r2SCAN and r2SCAN+rVV10 gives yttrium chloride (space group C2/m, No. 12) a max. polar LO freq. of 311 cm-1.
r2SCAN predicts that BaCdAs2O7 (space group P-1, No. 2) has a max. polar LO freq. of 929 cm-1.
r2SCAN gives NaAs (space group P21/c, No. 14) a max. polar LO freq. of 233 cm-1.
r2SCAN predicts that MgTiRhAl (space group F-43m, No. 216) has a max. polar LO freq. of 369 cm-1.
r2SCAN and r2SCAN+rVV10 predicts that C4H2N5O6Rb (space group Pc) has a max. polar LO freq. of 3254 cm-1.
r2SCAN gives Li3Sr2NbN4 (space group Pnnm) a max. polar LO freq. of 801 cm-1.
r2SCAN predicts that CaNb2O3(PO4)2 (space group C2/c, No. 15) has a max. polar LO freq. of 1196 cm-1.
r2SCAN+U and HSE06 gives NiB2S4O16 (space group C2/c, No. 15) a max. polar LO freq. of 1422 cm-1.
r2SCAN+U and HSE06 gives SrV2O5 (space group Pmmn, No. 59) a max. polar LO freq. of 1015 cm-1.
r2SCAN+U and HSE06 predicts that BaFeCr2O8 (space group C2/m, No. 12) has a max. polar LO freq. of 978 cm-1.
r2SCAN and r2SCAN+rVV10 predicts that Sb2TeSe2 (space group R3m, No. 160) has a max. polar LO freq. of 195 cm-1.
r2SCAN predicts that calcium metatantalate (space group C2/m, No. 12) has a max. polar LO freq. of 890 cm-1.
r2SCAN predicts that yttrium sulfide (space group Pnma, No. 62) has a max. polar LO freq. of 342 cm-1.
r2SCAN gives silver vanadium phosphorus oxide (space group C2/m, No. 12) (remark: has imaginary modes) a max. polar LO freq. of 1080 cm-1.
r2SCAN and HSE06 gives CaNbF6 (space group C2/m, No. 12) a max. polar LO freq. of 656 cm-1.
r2SCAN gives PdP2O6 (space group Pmna) a max. polar LO freq. of 1293 cm-1.